Calculated properties

Calculations on a (001) slab of Ba<sub>2</sub>SnSbO<sub>6</sub> (No. 123) with r2SCAN+rVV10 yield a surface formation energy of 0.8 J/m2.

Calculations on a (010) slab of Nd<sub>4</sub>Zn<sub>12</sub>PbSnGe<sub>4</sub> (No. 25) (alternate slab termination) with r2SCAN meta-GGA yield a surface formation energy of 0.8 J/m2.

Calculations on a (001) slab of SiTe<sub>2</sub>O<sub>8</sub> (No. 4) with r2SCAN meta-GGA (remark: perhaps lowered by a distortion) yield a surface formation energy of 0.9 J/m2.

Calculations on a (110) slab of KTlTe (No. 62) with r2SCAN+rVV10 yield a surface formation energy of 0.3 J/m2.

Calculations on a (010) slab of GaAl<sub>2</sub>Sb<sub>3</sub> (No. 9) with r2SCAN+rVV10 yield a surface formation energy of 0.7 J/m2.

With r2SCAN meta-GGA, we obtain for a (010) slab of TiAl<sub>5</sub> (No. 65) a surface formation energy of 1.1 J/m2.

Calculations on a (010) slab of Cs<sub>4</sub>Te<sub>2</sub>Se<sub>3</sub>S (No. 6) with r2SCAN+rVV10 yield a surface formation energy of 0.5 J/m2.

Calculations on a (001) slab of BiGeO<sub>4</sub> (No. 13) with r2SCAN+rVV10 yield a surface formation energy of 1.1 J/m2.

With r2SCAN meta-GGA, we obtain for a (110) slab of KNa<sub>3</sub>Ta<sub>4</sub>Si<sub>8</sub>O<sub>28</sub> (No. 1) a surface formation energy of 1.4 J/m2.

With r2SCAN meta-GGA, we obtain for a (11-22) slab of Na<sub>2</sub>PbCd<sub>3</sub>O<sub>6</sub> (No. 151) a surface formation energy of 0.9 J/m2.

Calculations on a (100) slab of LaNiSb (No. 216) (non-spin-polarized) with r2SCAN meta-GGA (remark: may be polar) yield a surface formation energy of 0.9 J/m2.

With r2SCAN meta-GGA, we obtain for a (210) slab of CuAu-ordered InGaP<sub>2</sub> a surface formation energy of 0.9 J/m2.

Calculations on a (-122) slab of CuAl<sub>3</sub>SiAs<sub>4</sub>Te (No. 1) with r2SCAN meta-GGA (remark: may be polar) yield a surface formation energy of 0.7 J/m2.

With r2SCAN meta-GGA, we obtain for a (11-22) slab of Sr<sub>3</sub>Mg<sub>2</sub>CdZn<sub>3</sub>Sb<sub>6</sub> (No. 157) a surface formation energy of 0.4 J/m2.

With r2SCAN+rVV10, we obtain for a (0001) slab of Ca<sub>4</sub>SnTe<sub>5</sub> (No. 166) a surface formation energy of 0.4 J/m2.

Calculations on the (110) surface of Sn(C2H6)(HF)2F2·2H2O (P1) with r2SCAN+rVV10 (remark: perhaps lowered by a distortion) yield a surface formation energy of 0.3 J/m2.

With r2SCAN meta-GGA, we obtain for a (211) slab of irarsite (IrAsS) (No. 198) (remark: may be polar) a surface formation energy of 1.9 J/m2.

With r2SCAN+rVV10, we obtain for a (001) slab of HgSn<sub>6</sub> (No. 63) (remark: may be polar) a surface formation energy of 0.6 J/m2.

With r2SCAN meta-GGA, we obtain for the (100) surface of LiGa2 (Cmmm) a surface formation energy of 0.5 J/m2.

With r2SCAN meta-GGA, we obtain for the (111) surface of La3Ge4Si2N11 (P4bm) a surface formation energy of 1.6 J/m2.

With DFT (PBEsol), we obtain for a (010) slab of Ta<sub>4</sub>O (No. 12) a surface formation energy of 2.4 J/m2.

With r2SCAN meta-GGA, we obtain for the (20-1) surface of TiTaB2 (P21/m) a surface formation energy of 3.5 J/m2.

With r2SCAN meta-GGA, we obtain for a (10-10) slab of BaMg<sub>2</sub>N<sub>2</sub> (No. 164) a surface formation energy of 0.8 J/m2.

With r2SCAN+rVV10, we obtain for a (201) slab of LiMg<sub>2</sub>Sc<sub>2</sub>AsS<sub>4</sub> (No. 12) a surface formation energy of 0.7 J/m2.